{"formula": "delta-Al3Ni2", "sg": "P-3m1", "case": "-2% uniaxial strain along [11-20]", "expt.": "unstrained Al3Ni2 (P-3m1): density 4.9 g/cm³; unstrained Al3Ni2 (D5_13, P-3m1): a = 4.036, c = 4.897 Å", "xc": "DFT (r2SCAN)", "a-axis length [Å]": 4.006, "unit-cell edge length c [Å]": 4.877, "mass per unit volume [g/cm3]": 4.925, "average nearest-neighbour interatomic distance [Å]": 2.408, "shortest Ni nearest-neighbour distance [Å]": 2.394, "longest center-to-vertex distance in the Ni coordination polyhedron [Å]": 2.740}
{"formula": "RbSrCO3F", "sg": "P-6m2", "case": "on the lattice of KSrCO3F", "xc": "DFT (PBEsol)", "conduction-band effective mass [mₑ]": 0.56}
{"formula": "TiCoSi", "sg": "P-62m", "xc": "HISS", "computed band gap [eV]": 0.0}
{"formula": "Hg₂Cd₄SeTe₅", "sg": "P3m1, #156", "xc": "Stillinger-Weber (force field)", "B_0 [GPa]": 44}
{"formula": "ZrTiSi2", "sg": "Amm2", "xc": "r²SCAN+SOC", "DOS within ~0.2 eV of E_F [states/eV per atom]": 0.309, "⟨v_F⟩ [10⁵ m/s]": 3.915}
{"formula": "ordered Mg₀.₂₅Hg₀.₂₅Zn₀.₅Se", "sg": "P3m1, #156", "xc": "DFT (r2SCAN)", "computed minimum direct band gap [eV]": 0.845}
{"formula": "BaSr₃Sb₂O", "sg": "I4mm, #107", "xc": "DFT (LDA)", "formation energy per atom [eV atom⁻¹]": -1.8}
{"formula": "ordered ZnGe₀.₅Si₀.₅N₂", "sg": "I4̄, #82", "xc": "DFT (PBEsol)", "cell volume per atom [Å³ per atom]": 11}
{"formula": "HgZnTe2", "sg": "Cm", "xc": "DFT (LDA)", "formation energy per atom [eV atom⁻¹]": -0.3}
{"formula": "MnGa", "sg": "P2₁3, #198", "case": "10 GPa", "xc": "SCAN", "net spin moment [μB/atom]": 1.5}
{"formula": "Ga3Al2BAs6", "sg": "P3m1", "case": "+1.6% biaxial strain in the (0001) plane", "xc": "DFT (PBEsol)", "E_strain [meV/atom]": 5.384, "average in-plane stress (tensile positive) [GPa]": 2.471}
{"formula": "Nb3Rh", "sg": "Pm-3n", "case": "+1% uniaxial strain along [110], other dimensions held", "xc": "optPBE-vdW", "DOS within ~0.2 eV of E_F [states/eV per atom]": 0.811, "E_strain [meV/atom]": 1.196, "σ_uniaxial (tensile > 0) [GPa]": 2.947}
{"formula": "Nb₂B", "sg": "R3̄m, #166", "case": "in the unit cell of Zr₂B", "xc": "PBEsol+DMFT", "largest screened d-shell local moment in the paramagnetic phase [μ_B]": 0.266, "maximum equal-time d-shell moment [μ_B]": 1.831, "quasiparticle mass enhancement": 1.170}
{"formula": "Mg₂PdO₄", "sg": "Cmmm, #65", "xc": "DFT (r2SCAN)", "frequency of the lowest Γ-point optical mode (negative values denote imaginary frequencies) [cm-1]": 169.2, "isotropic average of the lattice thermal conductivity tensor at room temperature [W/(m K)]": 25.52, "κ_l,avg (300 K, no isotope scattering) [W/(m K)]": 27.01}
{"formula": "antifluorite Rb2Te", "sg": "Fm-3m", "xc": "GLLB-SC", "computed minimum direct band gap [eV]": 5.077}
{"formula": "Na2La2SSe3", "sg": "P3m1", "xc": "DFT (r2SCAN)", "frequency of the lowest Γ-point optical mode (negative values denote imaginary frequencies) [cm-1]": 17.46, "mean electronic dielectric constant ε_∞": 5.099, "long-wavelength refractive index n_∞ averaged over polarisation directions": 2.258, "Δn (n_e − n_o)": -0.242}
{"formula": "ordered Ta₀.₅Nb₀.₅Mo₅", "sg": "C2/m, #12", "xc": "rVV10", "DOS within ~0.4 eV of E_F [states/eV per atom]": 0.547}
{"formula": "ScSb₃Se₄Te₂", "sg": "Pm, #6", "xc": "HSE06+D3(BJ)", "cell volume per atom [Å³ per atom]": 27}
{"formula": "Sc₃MnPb₂", "sg": "P3̄m1, #164", "xc": "PBEsol+SOC", "remark": "doubtful: the cell and its end members may not have kept one structure", "enthalpy of mixing ΔH_mix from the P63/mmc end members Sc₂Pb and Mn₂Pb [meV/atom]": -46.33}
{"formula": "ordered Ga₀.₅Al₀.₅P", "sg": "R3m, #160", "xc": "DFT (r2SCAN)", "cell volume per atom [Å³ per atom]": 20}
{"formula": "Ta₃Nb₃MoW₂Mn₃", "sg": "Imm2, #44", "xc": "DFT (r2SCAN)", "average nearest-neighbor distance around W (CN = 8) [Å]": 2.726}
{"formula": "CsMgSbCl₆", "sg": "P312, #149", "xc": "DD-RSH-CAM", "computed band gap [eV]": 5.9}
{"formula": "BeZn₃S₂Se₂", "sg": "Cmm2, #35", "xc": "AM05", "mean electronic dielectric constant ε_∞": 6.316, "long-wavelength refractive index n_∞ averaged over polarisation directions": 2.513}
{"formula": "Cu₂ZnGeTe₄", "sg": "I4̄, #82", "case": "+1% axial strain in the [100] direction", "xc": "DFT (PBEsol)", "cell volume per atom [Å³ per atom]": 27}
{"formula": "InNiSe₂", "sg": "P6̄m2, #187", "xc": "hybrid DFT (HSE06)", "Γ-point frequency of the computational cell's topmost phonon branch [cm-1]": 230.6}
{"formula": "Ca₃Al", "sg": "Pm3̄m, #221", "xc": "WC", "cell volume per atom [Å³ per atom]": 31}
{"formula": "MgCdZnSe₃", "sg": "R3m, #160", "case": "in the unit cell of MgCdZnS₃", "xc": "HSEsol", "computed minimum direct band gap [eV]": 2.501}
{"formula": "Rh₃Ge₂", "sg": "P3̄m1, #164", "xc": "PBEsol+DMFT", "largest screened d-shell local moment in the paramagnetic phase [μ_B]": 0.035, "maximum equal-time d-shell moment [μ_B]": 1.179, "quasiparticle mass enhancement": 1.098}
{"formula": "PbCd₃Zn₂Se₆", "sg": "Cm, #8", "xc": "HLE16", "remark": "doubtful", "hole effective mass m_h* harmonically averaged over directions [mₑ]": 2.001}
{"formula": "AuMg4", "sg": "I4/mmm", "xc": "HSEsol", "remark": "doubtful: it relaxed to a cell whose proportions differ from the given one's by over 8%", "computed band gap [eV]": 0.0}
{"formula": "ordered Sn₀.₆₂₅Ge₀.₃₇₅", "sg": "P1, #1", "xc": "DFT (PBEsol)", "DOS within ~0.2 eV of E_F [states/eV per atom]": 0.280}
{"formula": "BaZn", "sg": "Pm-3m", "xc": "AM05", "computed band gap [eV]": 0.0}